DFT results

S on Zn's site in HgZn2S3 (space group Fdd2) (site 8a at 0 0 1.0) was studied in r2SCAN with HSE06 band edges, where its no. of unpaired electrons for defect charge +2 equals 0.00, its no. of unpaired electrons for defect charge +1 equals 1, its no. of unpaired electrons for defect charge 0 equals 0.00, its no. of unpaired electrons for defect charge -1 equals 1 and its no. of unpaired electrons for defect charge -2 equals 0.00.
a (0001)-oriented Sc2Fe3Al surface (space group P6_3/mmc) (top layer half a plane of Al, then Sc) was studied in r²SCAN, where its workfunction equals 3.38 eV.
Within r2SCAN with HSE06 band edges, Tm on Bi's site in SrBiO2Br (space group Cmcm) is found to have a ZPL of the conduction-band-to-defect transition (initial charge state +1) of 3.78 eV, a lattice reorganization energy λ (e⁻ capture, initial q = +1) of 1.51 eV, an average phonon energy ⟨ħω⟩ for electron trapping at a defect of charge +1 of 46 meV, a Huang–Rhys factor (lower bound) for electron capture in the +1 charge state of 32.7, a classical energy barrier to non-radiative electron capture by the defect in charge state +1 of 0.85 eV and a free-to-bound emission peak (radiative electron capture, initial q = +1) of 2.27 eV.
Within r²SCAN, the (131) surface of TmNiGe2 (space group Cmcm) (ending in Ni over Ge) is found to have an isotropic surface stress f (tensile positive) of 1.8 N/m.
Within HSE06, the (001) surface of Pb6CdTeO10 (space group C2221) (ending in half a plane of O over O and PbTe, from the bulk band edges) is found to have a conduction band minimum below the vacuum level of 3.75 eV.
Within HSE06, a random solid solution of (TaxV1−x)2O5 (x = 0.75) (space group C2/c) is found to have a calculated energy band gap of 3.39 eV.
V_N-P_N in wurtzite GaN was studied in HSE06, where its metastable E(3+/2+) - E_VBM equals 0.47 eV, its metastable E_CBM - E(3+/2+) equals 2.73 eV, its metastable E(2+/1+) - E_VBM equals 0.38 eV and its metastable E_CBM - E(2+/1+) equals 2.82 eV.
Within r2SCAN+rVV10, a (130)-oriented K2NaInSb2 surface (space group Cmce) (top layer K, then Sb, K, NaIn, Sb, K and Sb) is found to have an isotropic surface stress f (tensile positive) of 0.2 N/m.